According to r²SCAN with semicore states, an O atom (bonded to 4 In at 2.13 to 2.45 Å) in amorphous indium-gallium oxide (2:1 In:Ga) (pristine, quenched model 7) (remark: such values missed their lab check; a learned potential made the glass) has a ¹⁷O NMR quadrupolar coupling parameter C_Q of 1.53 MHz.

According to HSE06 on r²SCAN geometries, a hydroxyl's H at interstitial H (charge -1; with two electrons trapped on metals) in amorphous indium-zinc oxide (5:1 In:Zn) (remark: such values missed their lab check, which had only other elements; a learned potential made the glass; most sites may ionize in a larger cell; some sites aren't minima in HSE06; most sites include a lasting rearrangement of the glass; most sites are probably less stable than at charge +1) has a ²H nuclear quadrupole coupling constant C_Q (mean absolute value, 29 sites) of 0.215 MHz, a ²H nuclear quadrupole coupling constant C_Q (absolute value, minimum over 29 sites) of 0.103 MHz, a magnitude of the ²H NQCC C_Q, highest of 29 sites of 0.285 MHz, a 1σ variation over 29 sites in the unsigned ²H NMR quadrupolar coupling C_Q of 0.053 MHz, an average absolute value of C_Q(²H) across the 7 O–H sites whose O has 2 In and 1 Zn bonded neighbors of 0.203 MHz and a magnitude of the ²H quadrupole coupling constant C_Q (e²qQ/h), mean of 12 sites whose O bonds to 3 In of 0.228 MHz.

According to HSE06 ΔSCF, a Zr atom (bonded to 1 H at 1.81 Å and 5 O at 2.06 to 2.31 Å; bonded to the added H; 1.0 Å into the amorphous ZrO2 from the interface) at interstitial H (charge -1; 0.4 Å into the amorphous SiO2 from the interface) in a stack of amorphous ZrO2 on amorphous SiO2 (remark: atoms' shifts narrowly missed their lab check; one small model of the interface; includes a wider rearrangement of the stack) has a ΔBE(Zr 3d) vs. the interior mean of defect-free amorphous ZrO₂ of -0.47 eV.

At the r2SCAN level, Fd-3m Si_(1−x)In_x with x = 0.781% (3.9×10²⁰ substitutional In atoms per cm³) (neutral dopants in a periodic supercell, undoped r2SCAN lattice parameters) (remark: not checked against measurements) shows a spin-orbit correction to the Fermi level's depth below the valence band maximum of the undoped host with rigid bands at the same hole density of 0.015 eV.

At the HSE06 level, an O vacancy with one H 2.1 Å away (charge 0; as H on metal; the missing O was bonded to 3 Ga; the metals nearest to the vacant site are Ga at 1.7 Å, Ga at 2.2 Å, Ga at 2.4 Å, Ga at 3.2 Å and Ga at 3.4 Å) in amorphous indium-gallium oxide (1:5 In:Ga) (remark: not checked against measurements; a learned potential made the glass) shows a relative energy referenced to the average of the two adjacent charge states (if positive, not stable at any Fermi level) of 0.56 eV.

According to HSE06, the in-layer B interstitial in free-standing InSe monolayer (remark: the same atoms are lower as another defect; not checked against measurements) has a binding energy of the free neutral atom to the sheet (positive if bound) of 2.35 eV.

At the r²SCAN on r²SCAN+rVV10 geometries level, a C atom (bonded to H and 2 C, and to 3 Co of the surface) of intact adsorbed Pt(MeCp)Me3 on bare (0001)-oriented cobalt surface (areal coverage of 1.19 per square nanometer) (remark: at best metastable, as a reacted form is lower) shows a C Bader charge (ground state) of -0.25 e, a Q_Bader of C (final state, incl. core-hole charge) of -1.20 e and a Bader electron gain ΔN of the adsorbate in response to core ionization (overestimates the transferred charge) of 0.79.

At the r²SCAN ΔSCF on r²SCAN+rVV10 geometries level, a Cl atom (bonded to Hf, and to Al of the surface; accepting an H bond from O; one of 2 alike) of intact adsorbed HfCl4 on (11̄02) face of alpha-phase Al₂O₃, hydroxylated to 4.1 terminally bound and 4.1 bridge-bonded OH per nm² (areal coverage of 0.82 per square nanometer) (remark: not checked against measurements; a bond of the surface opens) shows a Cl 2p3/2 XPS chemical shift referenced to the Cl atom bonded to Hf in the free HfCl₄ molecule of -2.49 eV, a Cl 2p3/2 BE shift, initial-state part (reference: Cl bonded to Hf in gas-phase HfCl₄) of -1.51 eV and a final-state contribution to the Cl 2p3/2 core-level shift relative to Cl bonded to Hf in gas-phase HfCl₄ of -0.98 eV.

At the r2SCAN level, the V_O–V_O center in quartz (silica) (P3₂21, No. 154) (spin-polarized, total moment 0 μB at charge state +2 and 1 μB at charge state +1) (remark: one charge is never the lowest (negative U); an unsure charge correction; such values missed their lab check) shows an E_rel (q = +2, from the q = +1 geometry) of 1.58 eV, a dimensionless Huang–Rhys coupling constant S for the defect relaxing in charge state +2 from its charge +1 geometry of 43, an effective phonon frequency ħΩ for charge state +2 in the +2/+1 configuration coordinate diagram of 31 meV, an E_rel (q = +1, from the q = +2 geometry) of 1.75 eV, a dimensionless Huang–Rhys coupling constant S for the defect relaxing in charge state +1 from its charge +2 geometry of 37 and an effective phonon frequency ħΩ for charge state +1 in the +2/+1 configuration coordinate diagram of 41 meV.

According to PBEsol, orthorhombic antipolar HfO₂ (space group No. 61, Pbca) containing scandium on 6.25% and phosphorus on 6.25% of its cation sites (zero stress, one Hf₂₈Sc₂P₂O₆₄ special quasirandom structure (SQS)) (remark: not checked against measurements) has a calculated electronic band gap (counting any defect levels) of 3.73 eV.

According to PBEsol on r²SCAN geometries, vacancy-assisted Mn migration in niobium nitride (P6̄m2, No. 187) (Nb-site substitutional–vacancy pair, vacancy also on the Nb site) (remark: the same calculation in r2SCAN missed its lab check) has a Q at fixed vacancy concentration of 2.60 eV.

According to RPBE on rescaled r²SCAN geometries, N migration by the interstitial mechanism in MoP (P-6m2) (remark: not checked against measurements) has an activation energy for migration in the (001) plane neglecting zero-point energy of 2.03 eV and a diffusion barrier in the (001) plane with r2SCAN zero-point correction of 1.99 eV.

According to DD-PBE0 on HSE06 geometries, Ni on Al's site in wurtzite AlN (P63mc) (charge +1, spin 1, about C3v symmetry, nucleus: Al with 4 N at 1.88 to 1.90 Å, 3.14 Å from the atom with the most spin, mean of 6 alike) (remark: may be spin-contaminated; the sign means little, as η is near 1) has a ²⁷Al CQ of 2.47 MHz.

According to r²SCAN with HSE06 band edges, a Ni_Ce center in ceria (CeO₂) (remark: this method missed its lab check on levels) has a ZPL (h⁺ capture at q = -2) of 1.93 eV, a Franck–Condon shift for hole capture at charge -2 of 0.65 eV and a classical NMP hole-capture barrier (initial charge state -2) of 0.63 eV.

According to PBEsol, atomic Br_ads on the (0001) face of ruthenium (P6₃/mmc, No. 194) (Br coordinated to 1 edge Ru and 2 terrace Ru in an fcc site at the A step (close-packed, square microfacet) of the unreconstructed stepped (011̄9) surface, 10.5 Å mean terrace width, A/B steps alternating, 1 Br every 8.1 Å along the step) has a Δz above the unrelaxed step-edge atoms of 1.95 Å, a signed horizontal distance from the ideal, unrelaxed step edge (downhill positive) of -1.43 Å and a shortest bromine-ruthenium distance of 2.55 Å.

According to HSE06+D3(BJ)//r²SCAN+rVV10, a 4-atom Nb cluster on CH₃-terminated Si(111), with one CH₃ per top-layer Si atom (lowest-lying isomer found, unreacted with the support) (remark: the same calculation in r2SCAN+rVV10 missed its lab check; rests on an intact structure that is metastable against reacting with the surface) has a per-atom atomization energy of the supported cluster, to free atoms and the bare surface of 3.13 eV and a fragmentation energy into adsorbed clusters of 2 and 2 atoms of 4.14 eV.